Simulation summary

Within r²SCAN+U+rVV10, Bi2NiHfO6 [P21/c] is found to have a magnetization M of 0.0 Bohr magnetons per atom.
Zr2GeN4 [Pnma] was studied in HSE, where its magnetization M equals 0.0 Bohr magnetons per atom.
Within r²SCAN, LaCo6Si6 [C2/m] is found to have a magnetization M of 0.0 Bohr magnetons per atom.
BaKr2F6 [C2/m] was studied in r²SCAN, where its magnetization M equals 0.0 Bohr magnetons per atom.
Within HSEsol, LiHfPtAl [F-43m] is found to have a magnetization M of 0.0 Bohr magnetons per atom.
YFe2Ge2 [I4/mmm] was studied in GGA-PBEsol, where its magnetization M equals 0.0 Bohr magnetons per atom.
TaO2 [P21/c] was studied in r²SCAN, where its magnetization M equals 0.0 Bohr magnetons per atom.
Within r²SCAN, HoMnB4 [Pbam] (remark: 4f moments left out) is found to have a magnetization M of 0.0 Bohr magnetons per atom.